| Formula | System | Method | Result |
|---|---|---|---|
| gas-phase oxidative addition RhCp(CO) + PH3 → RhH(PH2)Cp(CO) | - | ωB97X-D3(BJ) | P-H distance (broken bond, in the product) 2.54 Å; P-H Mayer bond order (broken bond, in the product) 0.06; Rh-P distance (new bond in the product) 2.33 Å; Rh-P Mayer bond order (new bond in the product) 0.96; Rh-H distance (new bond in the product) 1.55 Å; Rh-H Mayer bond order (new bond in the product) 0.84 |
| intermediate of the gas-phase oxidative addition Rh(EtCp) + PH3 → RhH(EtCp)(PH2) | triplet state, old and new bonds both present | ωB97X-D3(BJ) | P-H distance (bond that the reaction breaks) 1.64 Å; P-H Mayer bond order (bond that the reaction breaks) 0.58; Rh-P distance (bond that the reaction forms) 2.26 Å; Rh-P Mayer bond order (bond that the reaction forms) 0.80; Rh-H distance (bond that the reaction forms) 1.69 Å; Rh-H Mayer bond order (bond that the reaction forms) 0.41 |